Computed values

We ran HSE06+D3 on hexagonal arsenic pentachloride (P63/mmc) and found that its calculated band gap is 2.7 eV.
We ran evGW0@r²SCAN on orthorhombic Zn3MgSe2Te2 (Cmm2) and found that its calculated band gap is 2.5 eV.
We ran PBE0-1/3 on trigonal Sn2Hf2S5Se3 (P3m1) and found that its calculated band gap is 2.5 eV.
When trigonal CdMgSe2 (P-3m1) is calculated with WC, the calculated band gap is 0.6 eV.
We ran HSE on monoclinic Pd2Co (C2/m) (opposite spins on successive (010) layers) and found that its calculated band gap is 0.0 eV.
We ran vdW-DF2 on rhombohedral Pb3Sn2Se2Te3 (R-3m) and found that its calculated band gap is 0.3 eV.
We ran GGA-PBEsol on TeS (P1) and found that its calculated band gap is 0.6 eV.
We ran PBEsol+SOC on MoAu5 (Cmmm) (remark: not the ground state) and found that its calculated band gap is 0.0 eV.
When K2SnAs2 (Ibam) (+1.6% uniaxial strain along [010]) is calculated with DSH, the calculated band gap is 1.9 eV.
When orthorhombic PbAg2SSe2 (Cmc21) is calculated with HSE (remark: doubtful: the gap is so narrow that the bands may be crossed or inverted), the calculated band gap is 0.1 eV.
We ran GGA-PBEsol on orthorhombic Cr2B3 (Cmcm) and found that its calculated band gap is 0.0 eV.
We ran HSE on tetragonal ZnNa2SiSe4 (I-4) (pressure: 4 GPa) and found that its calculated band gap is 3.3 eV.
When monoclinic GaInCd2Ag2 (Pm) (biaxial ε∥ = +2.4%, (001) plane) is calculated with GGA-PBEsol, the calculated band gap is 0.0 eV.
We ran r²SCAN on monoclinic Al8C2S7O (Cm) (biaxial ε∥ = -0.75%, (010) plane) and found that its calculated band gap is 2.6 eV.
We ran HSE on monoclinic Cd2MgTe3 (Cm) (Imm2 configuration) and found that its calculated band gap is 2.1 eV.
When trigonal Al2PAs (P3m1) is calculated with HSEsol, the calculated band gap is 2.3 eV.
We ran GGA-PBEsol on tetragonal Cs2SCl2Br4 (I4/mmm) and found that its calculated band gap is 1.4 eV.
We ran GGA-PBEsol on LuCu2Si (Cmcm) (on the lattice of YCu2Si) and found that its calculated band gap is 0.0 eV.
When orthorhombic MoNbSe4 (Amm2) is calculated with HSE06+D3(BJ), the calculated band gap is 0.0 eV.
We ran r²SCAN on Pd2B (Pnnm) and found that its calculated band gap is 0.0 eV.
When B2 RhAl (Pm-3m) (+2% biaxial strain in the (110) plane) is calculated with HSE, the calculated band gap is 0.0 eV.
We ran rev-vdW-DF2 on rhombohedral Sc2MgTe4 (R-3m) (remark: doubtful: two programs disagree under rev-vdW-DF2) and found that its calculated band gap is 0.9 eV.
When monoclinic Ti6C3N2 (C2/m) ((010) plane strained biaxially by -3%, remaining dimensions unchanged) is calculated with HSE, the calculated band gap is 0.0 eV.
When rhombohedral Sn3Te4 (R-3m) is calculated with LDA, the calculated band gap is 0.0 eV.
When monoclinic Ge2SeTe (Cm) (biaxial ε∥ = +3%, (001) plane) is calculated with GW (G₀W₀@r²SCAN), the calculated band gap is 0.5 eV.
When TeS3O8 (C2) is calculated with GGA-PBEsol, the calculated band gap is 2.4 eV.
When orthorhombic ZnLaHg4 (Pmma) is calculated with HSE, the calculated band gap is 0.0 eV.
We ran evGW0@r²SCAN on trigonal Pb3SeTe2 (P-3m1) and found that its calculated band gap is 1.1 eV.
We ran GGA-PBEsol on hexagonal CuNiLaNaAs2 (P-6m2) (biaxial ε∥ = +1.6%, (0001) plane) and found that its calculated band gap is 0.0 eV.
We ran HSE on BaSb3 (P21/c) and found that its calculated band gap is 0.9 eV.
We ran B3PW91 on Ca4TeSF4 (Cmmm) (+1.2% uniaxial strain along [010]) and found that its calculated band gap is 3.7 eV.
We ran HSE12 on tetragonal Bi2AgCa (P4/nmm) and found that its calculated band gap is 0.0 eV.